| formula | case | method | remark | free energy of the pre-reaction complex with respect to the isolated reactants at 25 °C [kJ/mol] | Gibbs energy change at 25 °C on going from the separated reactants to transition state 1 (Si-F formation accompanied by 2 H transfers) [kJ/mol] | Gibbs free energy of the first intermediate (adduct) relative to the separated reactants at 25 °C [kJ/mol] | Gibbs free energy of the second intermediate (adduct) relative to the separated reactants at 25 °C [kJ/mol] | Gibbs free energy of the product complex relative to the separated reactants at 25 °C [kJ/mol] |
|---|---|---|---|---|---|---|---|---|
| the aqueous cleavage of the Si-O bond of Si(OH)3-OSiH3 (a cluster model of SiO2) by HF | 2 further explicit waters, etchant at 1 mol/L, associative path | r²SCAN-D4/SMD//B3LYP-D4 | this method missed its lab check | 14.1 | 52.0 | 40.3 | 35.3 | 7.5 |